Computed values

1. Al₂Cu₆Mg (space group No. 15): r²SCAN calculated band gap Eg 0.00 eV